DFT results

With DFT (LDA), we obtain for monoclinic P21/c Hf0.5Zr0.5O2 with 6.25% cation-site Cd doping and 3.12% of O sites vacant for charge compensation (stress-free, one quasi-random Hf15Zr15Cd2O62 cell) (remark: not checked against measurements) an energy relative to the polar Pca21 phase of -37.7 meV per formula unit.

Calculations on tetragonal (P42/nmc) ZrO2:Ba with Ba at a cation-site fraction of 6.25% and compensating V_O at an O-site fraction of 3.12% (stress-free, one quasi-random Zr30Ba2O62 cell) with r2SCAN+rVV10 (remark: this method missed its lab check; the tetragonal cell is distorted, and is tetragonal only on average) yield an energy relative to the polar Pca21 phase of -10.2 meV per formula unit.

Calculations on tetragonal (P42/nmc) Hf0.5Zr0.5O2:Be with Be at a cation-site fraction of 9.38% and compensating V_O at an O-site fraction of 4.69% (stress-free, one quasi-random Zr15Hf14Be3O61 cell) with DFT-r2SCAN (remark: the same calculation in r2SCAN+rVV10 missed its lab check) yield an energy relative to the polar Pca21 phase of -66.3 meV per formula unit.

Calculations on tetragonal (P42/nmc) ZrO2 with Cd on 9.38% of the cation sites and compensating vacancies on 4.69% of the O sites (stress-free, one quasi-random Zr29Cd3O61 cell) with r2SCAN+rVV10 (remark: this method missed its lab check; the polar phase is strongly distorted; the tetragonal cell is distorted, and is tetragonal only on average) yield an energy relative to the polar Pca21 phase of -61.2 meV per formula unit.

Calculations on P42/nmc HfO2 containing 6.25 cation% Sn and non-compensating O vacancies on 3.12% of the O sublattice (stress-free, one quasi-random Hf30Sn2O62 cell) with DFT-r2SCAN (remark: the same calculation in r2SCAN+rVV10 missed its lab check) yield an energy relative to the polar Pca21 phase of 47.2 meV per formula unit.

With DFT-r2SCAN, we obtain for lanthanum and gadolinium co-doped monoclinic ZrO2 (P21/c) on 6.25% and 6.25% of cation sites respectively, with 3.12% of O sites vacant for charge compensation (stress-free, one quasi-random Zr28La2Gd2O62 cell) (remark: not checked against measurements; the polar phase is strongly distorted) an energy relative to the polar Pca21 phase of -13.7 meV per formula unit.

Calculations on tetragonal (P42/nmc) ZrO2 with Sn on 6.25% of the cation sites and uncompensated vacancies on 1.56% of the O sites (stress-free, one quasi-random Zr30Sn2O63 cell) with HSE06 on r2SCAN+rVV10 geometries (remark: the same calculation in r2SCAN+rVV10 missed its lab check) yield an energy relative to the polar Pca21 phase of 17.2 meV per formula unit.

Calculations on non-polar orthorhombic (Pbcn) HfO2 with Si on 3.12% of the cation sites (stress-free, one quasi-random Hf31SiO64 cell) with DFT (LDA) (remark: not checked against measurements) yield an energy relative to the polar Pca21 phase of 95.8 meV per formula unit.

With HSE06 on r2SCAN+rVV10 geometries, we obtain for tetragonal (P42/nmc) HfO2 with La on 6.25% of the cation sites and compensating vacancies on 1.56% of the O sites (stress-free, one quasi-random Hf30La2O63 cell) (remark: the same calculation in r2SCAN+rVV10 missed its lab check; the tetragonal cell is distorted, and is tetragonal only on average) an energy relative to the polar Pca21 phase of 27.6 meV per formula unit.

Calculations on vacancy-compensated Yb-doped ZrO2 in the antipolar Pbca structure, 6.25% Yb on cation sites, 1.56% V_O on O sites (stress-free, one quasi-random Zr30Yb2O63 cell) with DFT (LDA) (remark: not checked against measurements) yield an energy relative to the polar Pca21 phase of -9.0 meV per formula unit.

With DFT-PBEsol, we obtain for HfO2:Y,Nb (6.25 and 6.25 cat%, respectively) in the monoclinic P21/c phase (stress-free, one quasi-random Hf28Y2Nb2O64 cell) (remark: not checked against measurements) an energy relative to the polar Pca21 phase of -52.9 meV per formula unit.

Calculations on monoclinic (P21/c) Hf0.5Zr0.5O2 with La on 12.5% of the cation sites, Ti on 6.25% of the cation sites and compensating vacancies on 3.12% of the O sites (stress-free, one quasi-random Hf13Zr13La4Ti2O62 cell) with DFT-PBEsol (remark: not checked against measurements) yield an energy relative to the polar Pca21 phase of -12.3 meV per formula unit.